r2SCAN with semicore states run on a-GaZnO (Ga:Zn = 5:1), Ga atom (bonded to 5 O at 1.89 to 2.18 Å), defect-free, quenched sample 5 (remark: such values missed their lab check; a learned potential made the glass) finished: ⁷¹Ga C_Q = 14.2 MHz